Crystal	Symmetry	Functional	Bulk elastic modulus [GPa]
Ti3Cu4Ge2	P-62m	MACE-MPA-0 (machine-learned potential)	138
LuAlF6	Fm-3m	SevenNet-0 (machine-learned potential)	99